Computed values

With HSE06 on r2SCAN geometries, we obtain for an O atom (bonded to 2 In and 2 Zn; 3.48 Å from the defect) at interstitial H (charge -1; as H on metal; nearest metals In at 1.8 Å, In at 2.0 Å, In at 3.3 Å, Zn at 3.4 Å and Ga at 3.4 Å) in amorphous InGaZnO4 of low density (5.53 g/cm³) (remark: such values missed their lab check; a learned potential made the glass; usually not the lowest form at this charge) a ¹⁷O quadrupolar coupling constant C_Q of 3.67 MHz.
With r²SCAN, we obtain for an O atom (bonded to 2 In and 1 Zn; 2.92 Å from the defect) at an O vacancy holding one H (charge +1; as H on metal; the missing O was bonded to 1 In, 1 Ga and 2 Zn; nearest metals Ga at 1.7 Å, Zn at 2.1 Å, In at 2.5 Å, Zn at 2.8 Å and Zn at 3.5 Å) in amorphous multicomponent oxide with In, Ga and Zn cations in a mole ratio of 4:2:3 (remark: such values missed their lab check; a learned potential made the glass) a ¹⁷O quadrupolar coupling constant C_Q of 4.71 MHz and an asymmetry ηQ of the quadrupole coupling tensor of 0.56.
Calculations on an O atom (bonded to 1 Ga and 3 Zn; to 1 Ga and 2 Zn without the defect; 3.78 Å from the defect) at an O vacancy holding one H (charge -1; as H on metal; the missing O was bonded to 2 Ga and 1 Zn; nearest metals Ga at 1.8 Å, Zn at 2.0 Å, Ga at 2.4 Å, Zn at 2.5 Å and Zn at 3.1 Å) in amorphous In-Ga-Zn oxide (In:Ga:Zn = 1:3:6) with HSE06 on r2SCAN geometries (remark: such values missed their lab check; a learned potential made the glass; it may ionize in a larger cell; metals trap two of the electrons, and in HSE06 such forms are almost never as stable as charge +1; the sign means little, as η is near 1) yield a ¹⁷O quadrupolar coupling constant C_Q of -2.50 MHz.
With HSE06 on r2SCAN geometries, we obtain for an O atom (bonded to 3 In and 1 Ga; 2.60 Å from the defect) at an O vacancy holding two H (charge +2; as one H on metal and a hydroxyl; the missing O was bonded to 3 In; nearest metals In at 1.8 Å, In at 2.2 Å, In at 2.3 Å, In at 3.7 Å and In at 3.7 Å) in In-Ga-O in the amorphous phase (In:Ga at. ratio 3:1) (remark: such values missed their lab check; a learned potential made the glass) a ¹⁷O quadrupolar coupling constant C_Q of -1.67 MHz.
With HSE06 on r2SCAN geometries, we obtain for an O atom (bonded to 2 In and 1 Zn; to 2 In and 2 Zn without the defect; 3.30 Å from the defect) at an O vacancy holding one H (charge -1; as H on metal; the missing O was bonded to 4 In; nearest metals In at 1.9 Å, In at 2.4 Å, In at 2.7 Å, In at 2.9 Å and In at 3.5 Å) in amorphous In-Ga-Zn oxide (In:Ga:Zn = 2:1:1) (remark: such values missed their lab check; a learned potential made the glass; it may ionize in a larger cell; metals trap two of the electrons, and in HSE06 such forms are almost never as stable as charge +1) a ¹⁷O quadrupolar coupling constant C_Q of 4.66 MHz.